Computed values

| compound | space group | system | theory | remark | result |
|---|---|---|---|---|---|
| orthorhombic GeSiCSn | Pmm2 | - | DFT (r2SCAN) | - | density of states within about 0.2 eV of the Fermi level 0.344 states/eV per atom; mean Fermi velocity 7.539 10⁵ m/s |
| ZrCo6Ge3Si3 | P-6m2 | +2% biaxial strain in the (0001) plane | DFT (PBEsol) | - | calculated band gap 0.00 eV |
| GeSi2N4 | Pm | -2.4% biaxial strain in the (100) plane, other dimensions held | GFN1-xTB (tight binding) | - | hole mass (harmonic mean over directions) 2.033 m_e; energy relative to the unstrained cell 17.82 meV/atom; mean in-plane stress, positive in tension -10.58 GPa |
| RbYTe2 | P63/mmc | - | HSEsol | - | calculated band gap 1.95 eV |
| orthorhombic GeSi2O6 | C222 | +2% axial strain along [001] at fixed cross-section | DFT (r2SCAN) | - | calculated smallest direct gap 4.839 eV |
| trigonal MgZnAsCl | P3m1 | - | PET-MAD-S 1.6 (machine-learned potential) | doubtful: the cell's symmetry or starting geometry may have kept it from a lower structure | volume 26.0 Å³ per atom |
| orthorhombic ordered In0.5Ga0.5Se0.5Te0.5 | Amm2 | - | PW91 | - | calculated band gap 0.00 eV |
| wurtzite GaSb | P63mc | - | DFT-LDA | - | volume 27.8 Å³ per atom |